DFT results

Compound; System; Functional; Remark; Transition-state volume per cation [Å3]; Calculated energy band gap (at the transition state) [eV]
polar orthorhombic (Pca21) HfO2 with Sc on 12.5% of the cation sites and compensating vacancies on 3.12% of the O sites; (001) film at +2% biaxial strain, one quasi-random Hf28Sc4O62 cell, uniform polarization reversal with oxygen crossing the cation planes, through Pbcm; r²SCAN+rVV10; includes an atom's hop to another site; 33.23; 3.86